1. rutile GeO2 in P42/mnm, Al on Ge's site next to As on Ge's site: r²SCAN (remark: at or just beyond a band edge in HSE06) (2−/0) charge transition level above the VBM 3.05 eV
2. Ca3InP3 in Pnma, In on P's site, site 4c at 0.05 0.25 0.37: DD-RSH-CAM (remark: further charges may be stable) (3+/4+) charge transition level above the VBM 0.07 eV, (3+/4+) charge transition level below the CBM 1.75 eV, (+/3+) charge transition level above the VBM 0.14 eV, (+/3+) charge transition level below the CBM 1.68 eV, (0/+) charge transition level above the VBM 0.47 eV, donor ionization energy (0/+) 1.35 eV
3. monoclinic hafnium oxide in No. 14, Mg_Hf–Sn_Hf pair: HSE06 (2−/0) charge transition level above the VBM 1.44 eV, (2−/0) charge transition level below the CBM 4.25 eV, (4−/2−) charge transition level above the VBM 4.79 eV, (4−/2−) charge transition level below the CBM 0.90 eV
4. gallium(II) sulfide in No. 187, P_S, 2i site at (2/3, 1/3, 0.15): DD-RSH-CAM acceptor ionization energy (−/0) 0.81 eV, (−/0) charge transition level below the CBM 1.96 eV